Formula & System & Functional & Remark & Core-level F 1s binding energy (from the vacuum level of the adsorbate-free surface, calibrated to one measured line) [eV] \\
\hline
fluorinated monoclinic HfO2(-111) surface (18.3 F/nm²) & surface F atom (bonded to Hf, and to Zr of the adsorbate; 0.1 Å below the adsorbate-free surface's top heavy atom) beside intact adsorbed ZrCl4, coverage 0.76 per nm² & HSE06 ΔSCF on r2SCAN+rVV10 geometries & its lab check passed, but had no case like this; the surface is metastable, as it has a lower form; partly dissociated, with a bond stretched by over 18% & 692.46 \\